ordered Cd0.5Zn0.5Al0.5In1.5O4 [R3m]
functional: SevenNet-l3i5 (machine-learned potential)
remark: doubtful: the cell and its end members may not have kept one structure
mixing enthalpy with respect to R3m CdZnIn4O8 and R3m CdZnAl4O8: 59.76 meV/atom